RhInLa2O6 (P21/c, #14); r2SCAN meta-GGA; 5p-projected electron count per In site in the occupied bands: 0.7; DOS-weighted average of E − E_VBM over occupied In 5p states: -4.62 eV; 4d-projected electron count per Rh site in the occupied bands: 7.3; DOS-weighted average of E − E_VBM over occupied Rh 4d states: -2.21 eV; 2p-projected electron count per O site in the occupied bands: 4.8; DOS-weighted average of E − E_VBM over occupied O 2p states: -3.38 eV
petzite (AuAg3Te2); r2SCAN meta-GGA; 5p-projected electron count per Te site in the occupied bands: 4.7; DOS-weighted average of E − E_VBM over occupied Te 5p states: -2.97 eV
SnGa2Zn2 (I4/mmm, #139); r2SCAN meta-GGA; 3d-projected electron count per Zn site in the occupied bands: 10; occupied Zn 3d band center relative to the Fermi level: -7.75 eV; 4s-projected electron count per Ga site in the occupied bands: 1.4; occupied Ga 4s band center relative to the Fermi level: -6.55 eV; 4p-projected electron count per Ga site in the occupied bands: 2.7; occupied Ga 4p band center relative to the Fermi level: -3.77 eV
Sn2Tl2S5 (C2/c, #15); r²SCAN+rVV10; 6s-projected electron count per Tl site in the occupied bands: 1.9; DOS-weighted average of E − E_VBM over occupied Tl 6s states: -3.79 eV; 6p-projected electron count per Tl site in the occupied bands: 0.9; 5s-projected electron count per Sn site in the occupied bands: 1.2; DOS-weighted average of E − E_VBM over occupied Sn 5s states: -8.05 eV; 5p-projected electron count per Sn site in the occupied bands: 2.0
Ge2SbSe3 (P21/m, #11); r²SCAN+rVV10; 4s-projected electron count per Ge site in the occupied bands: 1.7; occupied Ge 4s band center relative to the Fermi level: -7.79 eV; 4p-projected electron count per Ge site in the occupied bands: 2.2; 5s-projected electron count per Sb site in the occupied bands: 1.8; occupied Sb 5s band center relative to the Fermi level: -9.03 eV; 5p-projected electron count per Sb site in the occupied bands: 2.8
LiLu(CO3)2 (R-3); r2SCAN meta-GGA; 5d-projected electron count per Lu site in the occupied bands: 1.1; DOS-weighted average of E − E_VBM over occupied Lu 5d states: -4.15 eV; 4f-projected electron count per Lu site in the occupied bands: 14; DOS-weighted average of E − E_VBM over occupied Lu 4f states: -2.23 eV; 2p-projected electron count per C site in the occupied bands: 1.4; DOS-weighted average of E − E_VBM over occupied C 2p states: -6.08 eV
HgTl2Rb2Br6 (C2/m, #12); r²SCAN+rVV10; 4p-projected electron count per Rb site in the occupied bands: 6.0; DOS-weighted average of E − E_VBM over occupied Rb 4p states: -9.79 eV; 6s-projected electron count per Tl site in the occupied bands: 1.9; DOS-weighted average of E − E_VBM over occupied Tl 6s states: -3.64 eV; 6p-projected electron count per Tl site in the occupied bands: 0.8; 5d-projected electron count per Hg site in the occupied bands: 10
Ta2V2C3 (C2/m); r2SCAN meta-GGA; 5d-projected electron count per Ta site in the occupied bands: 3.8; 3d-projected electron count per V site in the occupied bands: 3.8; occupied V 3d band center relative to the Fermi level: -2.86 eV; 2p-projected electron count per C site in the occupied bands: 3.3; occupied C 2p band center relative to the Fermi level: -4.83 eV
NaMn(SCN)3·3H2O (P-3, #147); r²SCAN+rVV10; 2p-projected electron count per N site in the occupied bands: 3.8; DOS-weighted average of E − E_VBM over occupied N 2p states: -4.34 eV; 1s-projected electron count per H site in the occupied bands: 0.4; DOS-weighted average of E − E_VBM over occupied H 1s states: -8.31 eV; 3p-projected electron count per S site in the occupied bands: 4.3; DOS-weighted average of E − E_VBM over occupied S 3p states: -2.85 eV
AlLa9Ge3S21 (R3, #146); r2SCAN meta-GGA; 4p-projected electron count per Ge site in the occupied bands: 2.2; 3p-projected electron count per S site in the occupied bands: 4.7; DOS-weighted average of E − E_VBM over occupied S 3p states: -1.94 eV
La4O4S3 (Amm2, #38); r2SCAN meta-GGA; 5d-projected electron count per La site in the occupied bands: 1.3; DOS-weighted average of E − E_VBM over occupied La 5d states: -2.57 eV; 4f-projected electron count per La site in the occupied bands: 0.2; DOS-weighted average of E − E_VBM over occupied La 4f states: -1.76 eV; 2p-projected electron count per O site in the occupied bands: 4.7; DOS-weighted average of E − E_VBM over occupied O 2p states: -2.29 eV
BiSn3Ni12 (P4/mmm, #123); r2SCAN meta-GGA; 3d-projected electron count per Ni site in the occupied bands: 8.9; occupied Ni 3d band center relative to the Fermi level: -1.85 eV; 5s-projected electron count per Sn site in the occupied bands: 1.5; occupied Sn 5s band center relative to the Fermi level: -8.64 eV; 5p-projected electron count per Sn site in the occupied bands: 2.9; occupied Sn 5p band center relative to the Fermi level: -4.63 eV
Ga2In2IrCa (Pmma, #51); r2SCAN meta-GGA; 4s-projected electron count per Ga site in the occupied bands: 1.1; occupied Ga 4s band center relative to the Fermi level: -6.55 eV; 4p-projected electron count per Ga site in the occupied bands: 2.1; occupied Ga 4p band center relative to the Fermi level: -3.74 eV
Zr3Co3Si (C2/m); r2SCAN meta-GGA; 4d-projected electron count per Zr site in the occupied bands: 3.2; occupied Zr 4d band center relative to the Fermi level: -2.18 eV; 3d-projected electron count per Co site in the occupied bands: 7.8; occupied Co 3d band center relative to the Fermi level: -2.14 eV; 3p-projected electron count per Si site in the occupied bands: 3.1; occupied Si 3p band center relative to the Fermi level: -3.71 eV
LiSbF4 (P213, #198); r2SCAN meta-GGA; 5s-projected electron count per Sb site in the occupied bands: 1.6; DOS-weighted average of E − E_VBM over occupied Sb 5s states: -4.81 eV; 5p-projected electron count per Sb site in the occupied bands: 1.2; DOS-weighted average of E − E_VBM over occupied Sb 5p states: -3.57 eV; 2p-projected electron count per F site in the occupied bands: 5.7; DOS-weighted average of E − E_VBM over occupied F 2p states: -3.02 eV
VFe2Rh (P4/mmm); r2SCAN meta-GGA; 3d-projected electron count per V site in the occupied bands: 3.8; occupied V 3d band center relative to the Fermi level: -2.24 eV; 3d-projected electron count per Fe site in the occupied bands: 6.7; occupied Fe 3d band center relative to the Fermi level: -2.84 eV; 4d-projected electron count per Rh site in the occupied bands: 8.4; occupied Rh 4d band center relative to the Fermi level: -3.13 eV
TlGeAsTe3 (P21/m, #11); r²SCAN+rVV10; 5s-projected electron count per Te site in the occupied bands: 1.8; DOS-weighted average of E − E_VBM over occupied Te 5s states: -11.16 eV; 5p-projected electron count per Te site in the occupied bands: 4.1; DOS-weighted average of E − E_VBM over occupied Te 5p states: -2.72 eV
CuCs5O2Se (P4/mmm, #123); r²SCAN+rVV10; 5p-projected electron count per Cs site in the occupied bands: 5.9; DOS-weighted average of E − E_VBM over occupied Cs 5p states: -9.52 eV; 3d-projected electron count per Cu site in the occupied bands: 9.5; DOS-weighted average of E − E_VBM over occupied Cu 3d states: -1.97 eV; 2p-projected electron count per O site in the occupied bands: 5.4; DOS-weighted average of E − E_VBM over occupied O 2p states: -2.27 eV
LaPd2Si3 (I4/mmm); r2SCAN meta-GGA; 3p-projected electron count per Si site in the occupied bands: 2.8; occupied Si 3p band center relative to the Fermi level: -3.37 eV
PbBaO2 (P21/c, #14); r2SCAN meta-GGA; 2p-projected electron count per O site in the occupied bands: 5.1; DOS-weighted average of E − E_VBM over occupied O 2p states: -2.09 eV
KTl3Np2Te6 (C2/m); r²SCAN+rVV10; 5f-projected electron count per Np site in the occupied bands: 4.1; occupied Np 5f band center relative to the Fermi level: -0.86 eV; 5s-projected electron count per Te site in the occupied bands: 1.7; occupied Te 5s band center relative to the Fermi level: -10.48 eV; 5p-projected electron count per Te site in the occupied bands: 4.4; occupied Te 5p band center relative to the Fermi level: -1.93 eV
GeVO4 (I41md, #109); r²SCAN+U; 2p-projected electron count per O site in the occupied bands: 4.9; DOS-weighted average of E − E_VBM over occupied O 2p states: -3.34 eV
C17H14ClCuN5O2 (P-1, #2); r²SCAN+rVV10; 2p-projected electron count per N site in the occupied bands: 3.7; DOS-weighted average of E − E_VBM over occupied N 2p states: -4.90 eV; 1s-projected electron count per H site in the occupied bands: 0.6; DOS-weighted average of E − E_VBM over occupied H 1s states: -6.20 eV; 3p-projected electron count per Cl site in the occupied bands: 5.6; DOS-weighted average of E − E_VBM over occupied Cl 3p states: -2.14 eV
MoMgLa2O6 (P-1, #2); r²SCAN+U; 5d-projected electron count per La site in the occupied bands: 1.2; DOS-weighted average of E − E_VBM over occupied La 5d states: -3.94 eV; 4f-projected electron count per La site in the occupied bands: 0.2; DOS-weighted average of E − E_VBM over occupied La 4f states: -3.03 eV; 4d-projected electron count per Mo site in the occupied bands: 3.7; DOS-weighted average of E − E_VBM over occupied Mo 4d states: -3.75 eV